DFT results

[PBEsol] Y2InN3 [P-3m1, trigonal], on the lattice of Sc2InN3: K_0 = 330 GPa
[MACE-MPA-0 (machine-learned potential)] Au5Sb [R32, rhombohedral]: K_0 = 110 GPa
[r2SCAN] Ca6BiSiN2 [Fm-3m]: K_0 = 61 GPa
[PET-OMAD-S (machine-learned potential)] Ga2AlPAs2 [I-4m2, tetragonal]: K_0 = 69 GPa